r²SCAN+U gives CaNi(CO3)2 (R-3) a root-mean-square displacement of Ca along one axis at 0 K of 0.049 Å, a root-mean-square displacement of Ni along one axis at 0 K of 0.041 Å, a root-mean-square displacement of C along one axis at 0 K of 0.050 Å and a root-mean-square displacement of O along one axis at 0 K of 0.059 Å.
r²SCAN+rVV10 gives TiMoTe3F (P3m1) a root-mean-square displacement of Ti along one axis at 0 K of 0.048 Å, a root-mean-square displacement of Mo along one axis at 0 K of 0.033 Å, a root-mean-square displacement of Te along one axis at 0 K of 0.036 Å and a root-mean-square displacement of F along one axis at 0 K of 0.082 Å.
r2SCAN predicts that the Zr-Ni-Al compound Zr₅Ni₄Al (P4/m) has a root-mean-square displacement of Zr along one axis at 0 K of 0.039 Å, a root-mean-square displacement of Ni along one axis at 0 K of 0.046 Å and a root-mean-square displacement of Al along one axis at 0 K of 0.052 Å.
r2SCAN predicts that Hf₄CN₃ (Pm3̄m) has a root-mean-square displacement of Hf along one axis at 0 K of 0.027 Å, a root-mean-square displacement of C along one axis at 0 K of 0.050 Å and a root-mean-square displacement of N along one axis at 0 K of 0.050 Å.
r2SCAN gives CsNp(PO₄)₂ (P3̄) a root-mean-square displacement of Cs along one axis at 0 K of 0.052 Å, a root-mean-square displacement of Np along one axis at 0 K of 0.032 Å, a root-mean-square displacement of P along one axis at 0 K of 0.045 Å and a root-mean-square displacement of O along one axis at 0 K of 0.067 Å.
r2SCAN gives NdAlGe₂O₇ (P2₁/c) a root-mean-square displacement of Nd along one axis at 0 K of 0.031 Å, a root-mean-square displacement of Al along one axis at 0 K of 0.043 Å, a root-mean-square displacement of Ge along one axis at 0 K of 0.034 Å and a root-mean-square displacement of O along one axis at 0 K of 0.056 Å.
r2SCAN predicts that BaGa4O7 (P63/m) has a root-mean-square displacement of Ba along one axis at 0 K of 0.037 Å, a root-mean-square displacement of Ga along one axis at 0 K of 0.035 Å and a root-mean-square displacement of O along one axis at 0 K of 0.055 Å.
r²SCAN+U predicts that BaCo(SeO₃)₂ (Pnma) has a root-mean-square displacement of Ba along one axis at 0 K of 0.041 Å, a root-mean-square displacement of Co along one axis at 0 K of 0.042 Å, a root-mean-square displacement of Se along one axis at 0 K of 0.039 Å and a root-mean-square displacement of O along one axis at 0 K of 0.064 Å.
r²SCAN+U gives AgMnPdO₄ (silver manganese palladium oxide) (Imma) a root-mean-square displacement of Ag along one axis at 0 K of 0.043 Å, a root-mean-square displacement of Mn along one axis at 0 K of 0.040 Å, a root-mean-square displacement of Pd along one axis at 0 K of 0.031 Å and a root-mean-square displacement of O along one axis at 0 K of 0.054 Å.
r2SCAN gives TmMoO4Cl (C2/m) a root-mean-square displacement of Tm along one axis at 0 K of 0.033 Å, a root-mean-square displacement of Mo along one axis at 0 K of 0.035 Å, a root-mean-square displacement of O along one axis at 0 K of 0.065 Å and a root-mean-square displacement of Cl along one axis at 0 K of 0.060 Å.
r²SCAN+U predicts that La₂CoCrO₆ (lanthanum cobalt chromium oxide) (R3̄) has a root-mean-square displacement of La along one axis at 0 K of 0.033 Å, a root-mean-square displacement of Co along one axis at 0 K of 0.033 Å, a root-mean-square displacement of Cr along one axis at 0 K of 0.035 Å and a root-mean-square displacement of O along one axis at 0 K of 0.057 Å.
r2SCAN predicts that half-Heusler MgCuBi has a root-mean-square displacement of Mg along one axis at 0 K of 0.064 Å, a root-mean-square displacement of Cu along one axis at 0 K of 0.048 Å and a root-mean-square displacement of Bi along one axis at 0 K of 0.033 Å.
r2SCAN gives wurtz-kesterite Li₂CoSnS₄ a root-mean-square displacement of Li along one axis at 0 K of 0.093 Å, a root-mean-square displacement of Co along one axis at 0 K of 0.048 Å, a root-mean-square displacement of Sn along one axis at 0 K of 0.040 Å and a root-mean-square displacement of S along one axis at 0 K of 0.056 Å.
r2SCAN predicts that LaAg₂Si₂ (lanthanum silver silicide) (I4/mmm) has a root-mean-square displacement of La along one axis at 0 K of 0.035 Å, a root-mean-square displacement of Ag along one axis at 0 K of 0.041 Å and a root-mean-square displacement of Si along one axis at 0 K of 0.051 Å.
r2SCAN gives CaMg₂N₂ (calcium magnesium nitride) (P3̄m1) a root-mean-square displacement of Ca along one axis at 0 K of 0.048 Å, a root-mean-square displacement of Mg along one axis at 0 K of 0.049 Å and a root-mean-square displacement of N along one axis at 0 K of 0.056 Å.
r2SCAN predicts that double perovskite La₂MgZrO₆ has a root-mean-square displacement of La along one axis at 0 K of 0.034 Å, a root-mean-square displacement of Mg along one axis at 0 K of 0.049 Å, a root-mean-square displacement of Zr along one axis at 0 K of 0.032 Å and a root-mean-square displacement of O along one axis at 0 K of 0.058 Å.